First-principles data

Calculations on Zr(CO3)2 (Fdd2, orthorhombic) with r2SCAN+rVV10 yield a ΔEf of -2.19 eV per atom. Calculations on Cr2GaGe (P2_1/m, monoclinic) with r2SCAN meta-GGA yield a mass density of 6.40 g cm⁻³, an energy above the convex hull of competing phases of 146 meV atom⁻¹, a cohesive energy of 3.35 eV per atom and a N(EF) of 0.49 per eV per atom. Calculations on BiGaO3 (Pm, monoclinic) with optB86b-vdW yield a V/N of 13.2 Å3/atom. Calculations on MnFe3O2(PO4)2 (P-1) with r2SCAN+U yield a maximum on-site magnetic moment of 4.14 Bohr magnetons, a volume magnetization μ0M of 0.00 T and an energy change from FM to the most stable non-FM ordering of -68 meV per magnetic atom. With r2SCAN+U, we obtain for CuCrTiO4 (C2/m) a V/N of 12.9 Å3/atom. With r2SCAN meta-GGA, we obtain for Ba4Mn2Ti2O11 (P4_2/mmc, tetragonal) (remark: the magnetic order is undecided) a maximum on-site magnetic moment of 3.27 Bohr magnetons, a volume magnetization μ0M of 0.00 T and an energy change from FM to the most stable non-FM ordering of -9 meV per magnetic atom. Calculations on CoTcO3 (R-3, rhombohedral) with r2SCAN+U yield a net magnetization of 0.00 μ_B/atom. Calculations on LaSc2NbS6 (Cm, monoclinic) with r2SCAN+rVV10 yield a mass density of 3.69 g cm⁻³, an energy above the convex hull of competing phases of 80 meV atom⁻¹ and a cohesive energy of 5.83 eV per atom. Calculations on Lu2BeO4 (Fddd) with r2SCAN meta-GGA yield a mass density of 8.63 g cm⁻³, an energy above the convex hull of competing phases of 146 meV atom⁻¹ and a cohesive energy of 6.87 eV per atom. With r2SCAN meta-GGA, we obtain for calcite-type ScBO3 a shear modulus G of 86 GPa and a Young's modulus E of 222 GPa. With r2SCAN meta-GGA, we obtain for the (110) surface of NaCaBiO4 (Imma) a surface formation energy of 0.66 J m⁻². With r2SCAN+U, we obtain for Cu3Co9O16 (P-4, tetragonal) a computed smallest direct band-gap energy Eg,dir of 0.46 eV. With HSE06 hybrid DFT, we obtain for ZrNb2O6 (P2_1/c, monoclinic) a computed band gap of 1.35 eV. Calculations on a (100)-oriented surface of SnNbO3F (Pna2_1, orthorhombic) with r2SCAN meta-GGA yield a surface formation energy of 0.48 J m⁻². Calculations on SrAcFeReO6 (P4/mmm, tetragonal) with r2SCAN+U yield a shear modulus G of 89 GPa and a Young's modulus E of 229 GPa. Calculations on Ni2PtO4 (Cmmm, orthorhombic) with HSE06 hybrid DFT yield an average altermagnetic spin splitting (HSE06) of 0.098 eV.